| Formula | Symmetry | System | Method | Remark | Result |
|---|---|---|---|---|---|
| gas-phase reaction BF3(NMe3) → BF3 + NMe3 | - | - | r²SCAN-D4//PBE0-D3(BJ) | this method missed its lab check | bond-breaking enthalpy at 298 K 121.4 kJ/mol |
| clean tungsten (110) surface | - | reaction Mo(NtBu)2(NMe2)2 → Mo(NtBu)2(NMe2)* + NMe2* (Mo(NtBu)2(NMe2)2 = bis(tert-butylimido)bis(dimethylamido)molybdenum) at a full inhibitor layer of acetylacetone (enol) (bound by Hacac → C5H7O2* + ½ H2; 2.7 per nm²), surface cell area 1.48 nm², p = 10 Pa | transition-state theory on rev-vdW-DF2//r²SCAN+rVV10 | not checked against measurements; from a constrained structure, not a true saddle; the final products' energy is unknown; with estimated vibrations | base-10 logarithm of the per-site net rate in s⁻¹ at 150 °C, assuming no competing reactions -48.9; base-10 logarithm of the per-site net rate in s⁻¹ at 250 °C, assuming no competing reactions -40.8; base-10 logarithm of the per-site net rate in s⁻¹ at 350 °C, assuming no competing reactions -35.3 |
| reaction C2* → 2 C* on Si-terminated TiSi(210) (axes b < c < a) | - | - | r²SCAN+rVV10//rev-vdW-DF2 | not checked against measurements; the surface itself rearranges | reaction energy with each species adsorbed separately 1.05 eV |
| α-Al2O3 | R-3c, no. 167 | nitrogen–nitrogen defect pair (N_{O}–N_{O}), charge +1, spin 1/2, about C1 symmetry, nucleus: O with 4 Al at 1.83 to 2.03 Å, 2.87 Å from the atom with the most spin | hybrid DFT (HSE06) | - | ¹⁷O HFC principal value Aii (lowest in magnitude) -3.26 MHz; intermediate-magnitude principal value of the ¹⁷O hyperfine tensor -3.33 MHz; largest-magnitude principal value of the ¹⁷O hyperfine tensor -12.2 MHz; core-polarization contribution to the ¹⁷O isotropic hyperfine coupling constant 2.14 MHz |
| polar orthorhombic (Pca21) HfO2 with Cr on 18.8% of the cation sites and compensating vacancies on 4.69% of the O sites | - | stress-free, one quasi-random Hf26Cr6O61 cell | DFT-PBEsol | not checked against measurements | mean electronic dielectric constant 5.47 |
| unsupported 8-cation-layer (011) slab cleaved from ferroelectric o-ZrO2 (Pca21) | - | polar c axis, in-plane lattice parameters relaxed, as-cut surface areas, clean surfaces, faces labeled by the as-cut polarization | PBEsol on r²SCAN+rVV10 geometries | not checked against measurements; the film left that phase as it relaxed, and what it became depends on the search | slab energy in excess of the bulk crystal divided by the total area of both surfaces 0.874 J m-2; ΔE vs. bulk monoclinic (P21/c) 310.4 meV per cation; vacuum-level shift on going from the negatively to the positively polarised face 0.00 eV |
| Rh(001)/w-AlN(0001)/Rh(001) capacitor in short circuit | - | 8 cation planes thick, fcc Rh strained to fit the film, abrupt single-domain model, at the interface that the polarization points toward | r²SCAN+rVV10 | not checked against measurements | area-normalised count of contacts from film aluminum to electrode rhodium 33.6 per nm²; minimum distance between Al in the film and Rh in the electrode 2.60 Å; mean contact distance between the film's aluminum and the electrode's rhodium atoms 2.80 Å |
| amorphous InGaZnO_x (In/Ga/Zn molar ratio 2/1/2) | - | In atom (neighbours O at 2.15, 2.15, 2.15, 2.16 and 2.17 Å; nearest metal Zn at 2.94 Å; 4.52 Å from the defect) at an O vacancy holding one H (charge 0; as H on metal; the missing O was bonded to 2 In and 1 Zn; nearest metals Zn at 1.8 Å, In at 2.1 Å, In at 2.4 Å, Zn at 2.9 Å and Ga at 3.6 Å) | LAK on r²SCAN geometries | a learned potential made the glass; this form is never the stable one in HSE06 | s contribution to the local spin moment in the PAW sphere 0.001 electrons; p-orbital spin population in the atom's PAW sphere 0.000 electrons; local d spin magnetization in the PAW sphere 0.001 electrons |
| the reaction CHNH* → HCN* + H* on Ru(10-15) | - | - | r²SCAN+rVV10//rev-vdW-DF2 | the same calculation in rev-vdW-DF2 missed its lab check | activation barrier relative to the adsorbed reactant 1.07 eV |
| SnO2:Ge (P42/mnm, 6.25% of the Sn sublattice, [Ge] = 1.7×10²¹ cm⁻³) | - | periodic array of neutral dopants, at the undoped r2SCAN lattice, site symmetry mmm | DFT (r2SCAN) | not checked against measurements | mean nearest-neighbour distance of germanium 1.946 Å; off-centre displacement of germanium 0.00 Å; average distance from the original host atom to its nearest neighbors before substitution 2.064 Å |
| gaseous IrCl | - | name: iridium monochloride | PBE0-D3(BJ)//ωB97X-D3(BJ) | not checked against measurements; includes a large, rough spin-orbit shift; a ground state's spin is unsure | EA_ad 1.84 eV; VDE (anion) 2.08 eV |
| GaN(10-10), with one NH2 on each top Ga and one H on each top N | - | reaction N-H* + Hf(NMe2)4 → N-Hf(NMe2)3* + HNMe2 (first ligand exchange), 0.99 nm² cell | transition-state theory on r²SCAN+rVV10 | this method missed its lab check on barriers | log₁₀ of the first-order rate constant for reaction from the adsorbed state, in s⁻¹, at 100 °C 4.7; log₁₀ of the first-order rate constant for reaction from the adsorbed state, in s⁻¹, at 200 °C 6.2; log₁₀ of the first-order rate constant for reaction from the adsorbed state, in s⁻¹, at 300 °C 7.2; log₁₀ of the first-order rate constant for reaction from the adsorbed state, in s⁻¹, at 400 °C 7.9 |
| chlorinated rutile TiO2(110), with 2.6 terminal Cl and 2.6 bridging Cl per nm² | - | surface Ti atom (bonded to 5 O; 2.7 Å below the surface's top heavy atom; one of 3 alike) | PBEsol ΔSCF on r²SCAN+rVV10 geometries | its lab check passed, but had no case like this; its calibration, in a metal, may not carry over; less sure for a transition metal in a compound | EB(Ti 2p3/2) (E_vac = 0, calibrated to one experimental line) 463.60 eV |
| aqueous scission of the silicon–nitrogen bond in Si(NH2)3-N(CH3)2 (a molecular model for SiCN) by HF in the presence of H3O⁺ | - | associative route in 1 M pre-associated etchant with 3 extra explicit solvent waters | LC-ωPBE-D3(BJ)/SMD//B3LYP-D4 | this method missed its lab check; probably overstates the barrier, as another protonated group would leave first; ωB97M-V's Si-N barriers are far below those from measured etch rates | overall free-energy barrier ΔG‡ (25 °C, largest climb from the reactants or any earlier minimum) 48.4 kJ/mol; log10 of the Eyring rate constant per bond (s⁻¹) at 25 °C and 1 M preassociated etchant 4.3 |
| zincblende GaP | F-43m, no. 216 | lithium on the gallium site (Li_{Ga}), most stable geometry for each charge state | hybrid DFT (HSE06) | not checked against measurements | formation enthalpy change ΔHf of the defect (q = -2, EF = E_VBM) at -1.5% hydrostatic volumetric strain -3 meV; formation enthalpy change ΔHf of the defect (q = -2, EF = E_VBM) at +1.5% hydrostatic volumetric strain -4 meV; change in defect formation energy at -2% biaxial strain in the (001) plane, most favorable orientation, charge state -2, Fermi level at the VBM -185 meV; change in defect formation energy at +2% biaxial strain in the (001) plane, most favorable orientation, charge state -2, Fermi level at the VBM -297 meV; ΔE_form (-1% strain, uniaxial stress ∥ [110], q = -2, EF at VBM, most stable orientation) -123 meV; ΔE_form (+1% strain, uniaxial stress ∥ [110], q = -2, EF at VBM, most stable orientation) -71 meV |
| delta-TaN | - | - | r²SCAN + spin-orbit coupling | not checked against measurements; the lattice has imaginary phonons at 295 K in one or more functionals | areal ballistic conductance for transport normal to the (001) plane 1.39 ×10¹⁵ S/m²; areal ballistic conductance for transport normal to the (110) plane 1.55 ×10¹⁵ S/m²; areal ballistic conductance for transport normal to the (111) plane 1.58 ×10¹⁵ S/m²; ballistic conductance per area, mean over all planes 1.53 ×10¹⁵ S/m² |
| the gas-phase dissociative electron attachment e⁻ + Te(OH)(OMe) → Te(OMe)⁻ + OH | - | - | PBE0-D3(BJ)//ωB97X-D3(BJ) | not checked against measurements | thermochemical threshold at 0 K 0.93 eV |
| diamond cubic Si | - | indium–zinc defect pair (In_{Si}–Zn_{Si}), charge 0, spin 1/2, about Cs symmetry, nucleus: Si with 1 Zn at 2.32 Å and 3 Si at 2.33 to 2.36 Å, 4.07 Å from the atom with the most spin | DD-PBE0 on HSE06 geometries | the cell is far too small for this state | Voronoi spin population of the atom 0.003 electrons |
| anatase TiO2 with 2 Al for Ti and 1 O vacancy in 8 formula units | - | lowest arrangement found, stress-free, space group P-1, the ideal anatase cell's axes a ≤ b | r²SCAN+rVV10 | not checked against measurements; the anatase cell is partly reconstructed; a lower form of the anatase cell exists | lattice constant a 3.404 Å; unit cell parameter b 3.623 Å; length of lattice vector c 10.292 Å; V per formula unit 30.90 Å^3; maximum deviation from 90° of the angles between lattice vectors 12.5 ° |
| gaseous BCl(NMe2)2 | - | name: chlorobis(dimethylamino)borane | B2GP-PLYP-D3(BJ)//ωB97X-D3(BJ) | not checked against measurements | adiabatic ionisation potential (AIP) 7.92 eV |
| 2×2 Al adatom structure of clean AlN(0001) | - | reaction GeH4(g) → GeH3* + H* (dissociative adsorption; GeH3 goes to the Al rest atom and H to the Al adatom) at an adatom and the nearest rest atom (bare Al and bare Al), 1.00 nm² surface cell | ωB97M-V//r²SCAN+rVV10 | not checked against measurements | E_ads before reaction (negative = bound) -0.61 eV |
| unsupported 8-cation-layer (101) slab cleaved from ferroelectric o-Hf0.5Zr0.5O2 (Pca21) | - | polar c axis, alternating Hf and Zr planes, 1×2 supercell, 1 OH⁻ adsorbed on the positive surface and 1 H⁺ on the negative surface per 74 Å² cell | one-shot HSE06 on r²SCAN+rVV10 orbitals and geometries | not checked against measurements; sensitive to the arrangement of H; the k-mesh can miss a band edge | surface ionization energy at the positive end of the polarization 6.24 eV; ionisation energy I of the surface with negative bound charge 6.93 eV; electron affinity χ of the positively poled surface 1.81 eV; χ (P⁻ surface) 2.50 eV; theoretical bandgap (counting any surface states) 4.4 eV |
| layered h-Al0.75Sc0.25N (constrained flat) with 12.5 cat.% Be and charge-compensating nitrogen vacancies (4.17% of N sites) | - | zero stress, one Al30Sc12Be6N46 special quasirandom structure (SQS) | DFT-PBEsol | not checked against measurements | a 3.377 Å; unit-cell dimension along the c axis 4.207 Å |
| tetragonal BaTiO3 | - | zinc in an interstitial position (Zn_{i}) | DD-RSH-CAM | the perfect host is probably unstable at 0 K; a lower state may be missing; this method missed its lab check | ε(2+/+) − Ev 3.86 eV; Ec − ε(2+/+) 0.48 eV |
| single Ag atom on freestanding monolayer 1H-MoSe2 with one Mo and its six coordinating Se atoms removed | - | - | r²SCAN+rVV10 | not checked against measurements; the empty opening is metastable; the atom falls into the opening, which then holds it; leaving the opening costs more | trans-sheet penetration energy barrier measured from the as-landed position 0.00 eV |
| aqueous conversion of [Co(H2PO4)(H2O)5]⁺ (octahedral, quartet, ligand bound by 1 phosphoryl O, protonated at phosphoryl O ×2) to [Co(H2PO4)(H2O)4]⁺ (trigonal bipyramidal, quartet, ligand bound by 1 phosphoryl O, protonated at phosphoryl O ×2) | - | balanced by liquid water; ligand, in any protonation state: phosphate | PBE0-D3(BJ)/SMD//B3LYP-D4 with no outer waters | not checked against measurements | standard free energy change ΔG° at 25 °C 17.7 kJ/mol |
| gaseous Rh(iPr-amd) | - | name: (N,N'-diisopropylacetamidinato)rhodium | B2GP-PLYP-D3(BJ)//ωB97X-D3(BJ) | not checked against measurements; a ground state's spin is unsure; spin-contaminated | vertical ionization energy 6.36 eV |
| substitutional F at the O site in a-InGaZnO with In:Ga:Zn = 2:1:3 | - | where the host O had bonds of 1.89 Å to Ga and 2.09 and 2.19 Å to In, Fermi level at the bottom of the conduction band, with respect to 1/2 F2 and 1/2 O2 | HISS | a learned potential made the glass; not checked against measurements; one site in one model; may include the glass's own relaxation | defect formation energy E^f[X^q] for q = -1 0.90 eV |
| amorphous InGaZnO4 (cooled at 270 K/ps) | - | O atom (bonded to 3 In; 2.09 Å from the defect) at an O vacancy holding two H (charge +2; as one H on metal and a hydroxyl; the missing O was bonded to 1 In, 1 Ga and 2 Zn; nearest metals Ga at 1.8 Å, Zn at 2.1 Å, In at 2.3 Å, Zn at 2.5 Å and Zn at 3.3 Å) | DFT (r2SCAN) | such values missed their lab check; a learned potential made the glass | oxygen-17 quadrupolar coupling C_Q 4.40 MHz; electric field gradient asymmetry parameter 0.38 |
| adsorbate-free Mo(110) | - | surface Mo atom (bonded to 10 Mo, and to Mo of the adsorbate; level with the adsorbate-free surface's top heavy atom) beside reacted Mo(NtBu)2(NMe2)2 (split into C10H24MoN3 (on Mo) and C2H6N (on Mo)), surface concentration Γ = 0.65 nm⁻² | r²SCAN+rVV10 | other products may be lower | min. Mo-Mo bond distance 2.66 Å; max. Mo-Mo bond distance 3.26 Å; Mo–Mo bond distance to the adsorbed species 2.51 Å |
| reaction TiCl3(O2CH)(g) + e⁻ → TiCl3⁺(g) + O2CH(g) + 2e⁻ | - | - | PBE0-D3(BJ)//ωB97X-D3(BJ) | not checked against measurements | thermochemical threshold at 0 K 12.78 eV |
| gaseous GeHMeCl | - | name: chlorohydrido(methyl)germanium | ωB97M-V//ωB97X-D3(BJ) | - | energy change of the cation on relaxation from the neutral geometry -1.05 eV; energy change of the anion on relaxation from the neutral geometry -0.80 eV |